First-principles data

When Cu$_{3}$AgCd$_{2}$Si$_{2}$Se$_{8}$ (space group C2) is calculated with DFT-r2SCAN, the calculated band gap is 0.7 eV.
We ran DFT-PBEsol on Ba$_{2}$YZrO$_{6}$ (space group C2/m) and found that its volume is 16 Å³ per atom.
When TiNb3S8 (space group P-3m1) is calculated with r²SCAN+rVV10, the density of states within about 0.4 eV of the Fermi level is 0.500 states/eV per atom.
When V$_{4}$Co$_{5}$Sb$_{5}$ (space group I$\bar{4}$) ((100) plane strained biaxially by +1%) is calculated with DFT-HSE06, the calculated smallest direct gap is 1.688 eV.
We ran DFT (LDA) on Sr$_{2}$Mg$_{2}$SiSn (space group P2$_{1}$/m) (remark: doubtful: it includes the strain energy of another functional's geometry) and found that its energy of formation is -0.5 eV per atom.
When Cs$_{3}$Na$_{3}$Sb$_{2}$ (space group P3m1) is calculated with DFT-r2SCAN (remark: doubtful), the hole mass (harmonic mean over directions) is 0.796 m_e.
When CdCN$_{2}$ (space group I$\bar{4}$2d) (lattice parameters set to ZnCN$_{2}$ values) is calculated with HSE06@PBE, the calculated band gap is 3.7 eV.
When K$_{2}$Al$_{2}$S$_{3}$Te (space group C2) is calculated with DFT-PBEsol (remark: without LO-TO splitting), the top optical phonon is 441 cm⁻¹.